Computed values

* subsurface interstitial B under the ferromagnetic Co(0001) surface, B in its lowest-energy position at 2.15–4.3 Å depth, 2.1 atoms nm⁻²: r2SCAN+rVV10 on rescaled rev-vdW-DF2 geometries (remark: the same calculation in rev-vdW-DF2 missed its lab check on pure metals) boron absorption energy (gas reference: BH3 minus 3/2 H2, negative for exothermic uptake) -0.07 eV, ΔE relative to on-surface B -0.02 eV
* methylated a-SiO2 representing SiOCH, with surface densities of 2.8 nm⁻² for Si-CH3 and 1.4 nm⁻² for OH, reaction O-H* + Ru(acac)3 → O-Ru(acac)2* + Hacac (Ru(acac)3 = tris(acetylacetonato)ruthenium) at a full inhibitor layer of acetic acid (bound by AcOH + OH* → C2H3O2* + H2O; 0.7 per nm²), 1.45 nm² of surface per supercell: HSE06-D3(BJ)//r2SCAN+rVV10 (remark: not checked against measurements; crowded by its periodic images; one patch of a glass that a learned potential made; the slab may have a lower form) activation energy Ea referenced to the adsorbed state 2.51 eV
* interstitially incorporated O2 molecule in amorphous indium-gallium oxide (In:Ga molar ratio of 2:1), charge -2, as a peroxide ion, with O bonded to Ga at 1.90 Å, In at 2.32 Å, and O bonded to Ga at 1.87 Å, In at 2.33 Å: r2SCAN meta-GGA (remark: a learned potential made the glass) O–O bond distance 1.462 angstrom, maximum harmonic wavenumber ν̃_max of the defect atoms, host held fixed 897 cm^-1, average partial charge of that oxygen from Bader analysis -0.71 e
* CH3C(C)CC(CH3)CO adsorbed on Ru(10-11): optB88-vdW//rev-vdW-DF2 (remark: the same calculation in rev-vdW-DF2 missed its lab check) ΔEf (vs. CH4(g), H2O(g), H2(g)) 5.12 eV
* CF4 adsorbed on the Rh(211) surface: rev-vdW-DF2 maximum F-C bond length within the adsorbate 1.34 angstrom
* NH3(ads) → NH2(ads) + H(ads) on Mo(110) at a CO precoverage of 12.5 nm⁻², slab area 1.12 × 10⁻¹⁴ cm² per cell: harmonic transition-state theory on optB88-vdW//rev-vdW-DF2 (remark: the same calculation in rev-vdW-DF2 missed its lab check on clean surfaces' barriers; the products may have a lower form, or attract) log₁₀(k_−1/s⁻¹), reverse step, per site with θ = 1 for each reacting adsorbate, T = 300 °C 5.7
* gas-phase dissociation AuMe(NH3) → Au(NH3) + CH3: r2SCAN-D4//ωB97X-D3(BJ) (remark: not checked against measurements) bond dissociation energy at 0 K 3.25 eV
* clean (100) surface of silicon with p(2×2) ordering of buckled dimers, surface Si atom (bonded to 3 Si, and to N of the adsorbate; 0.5 Å below the adsorbate-free surface's top heavy atom) beside intact adsorbed NH3, areal coverage of 0.85 per square nanometer: PBEsol ΔSCF on r2SCAN+rVV10 geometries Si 2p3/2 XPS peak position on a binding-energy scale zeroed at the adsorbate-free surface's vacuum level and calibrated with one measured line 105.11 eV, Si 2p3/2 relative binding energy (substrate line set to zero) 0.77 eV